Compound  Space group  Theory  Result
NaAlGeO4  I-4  r2SCAN  static εr 5.7
PtUO4  C2/m  r2SCAN+D4  theoretical density 9.33 g/cc
Fe4ZnB4  Immm  PBEsol, at 300 K with vibrations  PBEsol volume at 300 K including vibrational effects 8.50 Å³ per atom
LaCu3SbS2  Ama2  r2SCAN  current spin polarisation (positive for majority spin) 0.0 %; smallest principal plasma frequency 0.89 eV; maximum plasma frequency over all directions 3.90 eV; bulk resistivity times mean free path, ρ0λ 54.1 10⁻¹⁶ Ω m²; resistivity–mean free path product along the most favorable axis 25.8 10⁻¹⁶ Ω m²; ρλ along the worst axis 263.4 10⁻¹⁶ Ω m²
Li3BiO4  P42/mnm  r2SCAN  ε∞ (r2SCAN) 4.42
La2NiGeP  P63/mmc  PBEsol  atomic volume 22.9 Å³ per atom
wurtzite MgS  P63mc  HSE06  calculated lowest direct bandgap 4.54 eV
La2ThIn  P4/mmm  r2SCAN+rVV10  atomic volume 31.0 Å³ per atom